Computed values

crystal & theory & coordination bond length Ge-Cl, central atom to ligand [angstrom] & shortest Ge-C distance, centre to ligand [angstrom] & max. Ge-C bond length (central atom to ligand) [angstrom] & IAO partial charge of the central Ge atom [e] & Bader charge of the central Ge atom [e] \\
\hline
gaseous GeCl2(C2H4) & PBE0-D3(BJ) & 2.215 & 2.720 & 2.878 & 0.57 & 1.11 \\